Computed values

hybrid DFT (HSE06) run on C replacing O, plus added F, near the interface of an amorphous SiO₂ layer on amorphous InGaZnO₄, 5.4 Å into the amorphous InGaZnO4 from interface 1 (remark: one site in one model; includes a wider rearrangement of the stack; a lower state of another sort isn't counted; an unsure charge correction; not checked against measurements) finished: binding energy (positive if bound) relative to interstitial F 5.1 Å into the amorphous InGaZnO4 (Fermi level at the VBM of amorphous InGaZnO4) = 2.75 eV, binding energy (positive if bound) relative to interstitial F 5.1 Å into the amorphous InGaZnO4 (Fermi level at mid-gap of amorphous InGaZnO4) = 2.75 eV